First-principles data

## W$_2$ThSiC (space group Cmcm, No. 63)
r²SCAN results
shear modulus of elasticity: 89 GPa
E: 234 GPa

## Ga$_4$Co$_{14}$Fe$_{12}$Rb (space group P4/mmm, No. 123)
r²SCAN results
shear modulus of elasticity: 42 GPa
E: 110 GPa